DFT results

Calculations on the Ni adatom on Ni/Si-terminated fluorite NiSi2(110) (ideal cut) with PBEsol + transition-state theory with r²SCAN vibrations (remark: the same calculation in r2SCAN missed its lab check on pure metals' adatoms; which defect holds an off-stoichiometry is unsure; a lower path may exist; this ideal face wouldn't be stable in equilibrium) yield a log10 of the surface-layer thickness–diffusivity product for mass transport (δD, cm^3 s^-1), 100 °C, across [-110], at exact stoichiometry of -43.1, a log10 of the surface-layer thickness–diffusivity product for mass transport (δD, cm^3 s^-1), 300 °C, across [-110], at exact stoichiometry of -30.9 and a log10 of the surface-layer thickness–diffusivity product for mass transport (δD, cm^3 s^-1), 400 °C, across [-110], at exact stoichiometry of -27.5.
Calculations on the Si adatom on Ir/Si-terminated MnP-type IrSi(010) (ideal cut) with r²SCAN + transition-state theory with r²SCAN vibrations (remark: this method missed its lab check on pure metals' adatoms; the perfect crystal would probably distort at 0 K; this ideal face wouldn't be stable in equilibrium; the crystal distorts easily, so it may depend on the cell; may not be converged with the cell's size) yield a log10 of the surface-layer thickness–diffusivity product for mass transport (δD, cm^3 s^-1), 100 °C, across [100], at exact stoichiometry of -34.0, a log10 of the surface-layer thickness–diffusivity product for mass transport (δD, cm^3 s^-1), 300 °C, across [100], at exact stoichiometry of -25.2 and a log10 of the surface-layer thickness–diffusivity product for mass transport (δD, cm^3 s^-1), 400 °C, across [100], at exact stoichiometry of -22.8.